Simulation summary

r2SCAN-L predicts that Cs₂Lu₂Bi₂S (I4/mmm) has a density of states within about 0.4 eV of the Fermi level of 0.263 states/eV per atom.
rev-vdW-DF2 predicts that a neutral vacancy on the selenium sublattice (site 1 of 7) in TaW₃SSe₇ (Pm) (supercell size: 24 atoms) has a density of states within about 0.4 eV of the Fermi level of 0.339 states/eV per atom.
DFT-LDA gives the (110) surface of InAl5 (P4/mmm) (8.3 Å film) (remark: doubtful) a density of states within about 0.2 eV of the Fermi level of 0.409 states/eV per atom.
GGA-PBEsol gives a two-dimensional crystal of Bi₂OS₂ an ionization energy of 5.3 eV.
HSE predicts that a neutral vacancy on the germanium sublattice (5-fold site) in Ca₂PdCu₄Ge₃ (P4̄m2) (supercell size: 30 atoms) has a density of states within about 0.4 eV of the Fermi level of 0.332 states/eV per atom.
HSE gives a sheet of Sr2CaI6 an electron affinity of 2.3 eV.
TM predicts that the (11-20) surface of K2PbSnAs2 (P3m1) (4.2 Å film) (remark: doubtful: it includes the strain energy of another functional's geometry) has a surface energy of 0.4 J/m².
HISS predicts that the (112̄0) HfTi₂MoN₄ surface (P3̄m1) (thickness t = 4.4 Å) has a work function of 3.3 eV.
GGA-PBEsol gives the (100) TlPbBr₃ surface (Cmcm) (thickness t = 8.7 Å) an electron affinity of 3.3 eV.
r2SCAN+D3(BJ)-ATM predicts that magnesium orthogermanate (R3̄) has a mean electronic relative permittivity of 2.655, a long-wavelength refractive index (mean over directions) of 1.630 and a birefringence (extraordinary less ordinary index) of 0.018. As measured, Mg2GeO4 (spinel, Fd-3m) has a refractive index of 1.768 (at 589 nm).
PET-OMAD-S (machine-learned potential) gives MgRh₅Zn₄ (P4/mmm) a formation energy of -0.4 eV per atom.
HISS gives the (112̄0) InGaAl₃Sb₅ surface (R3m) (thickness t = 8.8 Å) an electron affinity of 3.9 eV.